Crystal  Symmetry  System  Functional  Remark  CBM effective mass [mₑ]
ordered Al₀.₂Ga₀.₈As  #160  -  AK13  -  0.10
Hf₂Ga₂O₇  #12  -  r2SCAN meta-GGA  -  0.43
CaB₂Se₄  #66  -  HISS+SOC  -  0.48
ZrCdK₂O₄  #82  -  vdW-DF3-opt2  -  0.58
LaSeO  I4/mmm  -  r2SCAN meta-GGA  -  0.55
InCdRbCl₆  #149  -  r2SCAN meta-GGA  -  0.67
Bi3ScS3Te3  Pm  -  rVV10  doubtful  0.31
Ca2AlGaSb2O10  C2  -  EV93  -  0.42
AuAsO₄  #82  -  mBJ  doubtful  3.51
NbBiO₄  #36  -  EV93  doubtful  0.98
NaKCd2As2  P4mm  -  r2SCAN meta-GGA  -  0.07
half-Heusler IrHfSb  #216  -  r2SCAN meta-GGA  -  0.22
SrH2PbO2Cl2  Cm  -  r2SCAN meta-GGA  doubtful  0.87
LiO₄Cl  #121  -  OFR2  -  0.71
SrBaTi2N4  P4mm  -  r2SCAN meta-GGA  doubtful  0.31
CsCaSCl  #160  -  optPBE-vdW  -  0.41
ordered Cs₂Te₀.₅Se₀.₅  #123  -  LDA (VWN)  -  0.31
ScLuCCl₂  #10  -  DFT-LDA  -  0.49
AgLaOSe  #129  -  DFT-LDA  -  0.22
ordered Rb₀.₅K₀.₅Se₀.₅S₀.₅  #156  -  DFT-LDA  -  0.37
ZnSnSbP  Cc  -  HSE06 hybrid DFT  -  0.06
InAlCdGeSbAs₃  #1  -  r2SCAN meta-GGA  -  0.04
AlHg₂LiSe₄  #82  -  WC  -  0.13
Al₂GaAs₃  #20  -  mTASK  doubtful  0.33
Y₂BaO₄  #227  -  GGA-PBEsol  -  0.45
NaLiSO₄  #82  -  GGA-PBEsol  -  0.61
KHIBr  P63mc  -  GGA-PBEsol  -  0.41
CdAl4Sb4Se  R3m  -  GGA-PBEsol  -  0.10
K2TeBr4I2  C2/m  -  optB86b-vdW  -  0.60
TaCsOCl₄  #5  -  r2SCAN meta-GGA  doubtful  2.04
SrCaCl4  P4/nmm  2 + 2 superlattice  TASK  -  1.37
Ba2MgSeO6  Fm-3m  -  AM05  -  0.29